Compound	System	Functional	Remark	Result
bare Rh(111)	ordered monolayer of C6H6O (R-OH → RO* + ½ H2, R = phenyl), 4.02 molecules per nm², 2 per cell	rev-vdW-DF2	a ring has leant over, and binds through its carbons	average number of bonds to the surface 4 per molecule; mean bond length between adsorbate O and surface Rh 2.06 Å; mean bond length between adsorbate C and surface Rh 2.22 Å
bare Ag(111) surface	ordered monolayer of the thiol C6HF5S (R-SH → RS* + ½ H2, R = pentafluorophenyl), 3.47 molecules per nm², 2 per cell	rev-vdW-DF2	without the metal adatoms that real thiolates bind	average number of bonds to the surface 3 per molecule; mean bond length between adsorbate S and surface Ag 2.65 Å
bare rutile TiO2(110)	ordered monolayer of the carboxylic acid C8H8O2 (R-COOH → RCOO* + H*, R = benzyl, H* on a surface anion), 5.23 molecules per nm², 2 per cell	rev-vdW-DF2	sensitive to the slab's thickness; not every molecule is bonded to the surface; protons moved, so the layer isn't quite the equation's product	average number of bonds to the surface 1 per molecule; mean bond length between adsorbate O and surface Ti 2.06 Å
bare Ta(110) surface	ordered monolayer of the carboxylic acid C13H10O2 (R-COOH → RCOO* + ½ H2, R = biphenyl-4-yl), 5.21 molecules per nm², 2 per cell	rev-vdW-DF2	a carboxylate has bent over, and binds through its carbon too	average number of bonds to the surface 7.5 per molecule; mean bond length between adsorbate O and surface Ta 2.25 Å; mean bond length between adsorbate C and surface Ta 2.44 Å
clean wurtzite ZnO(10-10) slab	ordered monolayer of the thiol C6HF5S (R-SH → RS* + H*, R = pentafluorophenyl, H* on a surface anion), 2.39 molecules per nm², 2 per cell	rev-vdW-DF2	-	average number of bonds to the surface 2 per molecule; mean bond length between adsorbate S and surface Zn 2.43 Å